Calculated properties

Calculations on P(O) in ordered Mg0.5Zn0.5O in Pmc21, no. 26 (an ordered alloy, on the 2a site with 2 Mg + 2 Zn neighbours at a mean 1.98 Å) with DFT-r2SCAN (remark: this charge state isn't settled) yield a Q_Bader(P), q = +1 of -0.37 e.
Calculations on an O atom (bonded to 1 Ga at 1.84 Å, 2 Zn at 1.95 to 2.05 Å and 1 In at 2.21 Å; 3.0 Å from the defect's centre; 4.1 Å into the amorphous InGaZn4O7 from the interface) at C on O's site with added H (charge 0; spin moment 1 μB; 1.4 Å into the amorphous InGaZn4O7 from the interface) in a stack of Al2O3 on InGaZn4O7 (both amorphous) with PBEsol ΔSCF on HSE06 geometries (remark: atoms' shifts narrowly missed their lab check; one small model of the interface; the mean of any spin-split line; includes a wider rearrangement of the stack; atoms move off their sites) yield an oxygen 1s binding energy minus its average over the interior of the amorphous InGaZn4O7 lacking the defect of 0.42 eV.
Calculations on substitutional Mo on Ti sites at the (131) twin boundary of C54-TiSi2 (one solute atom per 0.73 nm², with a the shortest axis and c the longest) with DFT-PBEsol (remark: not checked against measurements) yield a Rice-Wang change in work of separation per solute atom, solute left in its as-cleaved position (negative if embrittling) of 0.45 eV.
With rev-vdW-DF2, we obtain for the band of the antisymmetric Ge-Si stretch of SiH bonded to two Ge and Si (mixed with the motion of the slab's own bonds; one mode per cell) at the reacting site after the step SiH2* → SiH* + H* (bridging neighbouring atoms of two dimers in one row (Ge and Ge)) on otherwise bare Si(001)-2×1 (2.4 nm² cell) (remark: not checked against measurements; the product may have lower forms) an IR band intensity per simulation cell (electric field along the surface normal) of 0.1 km/mol.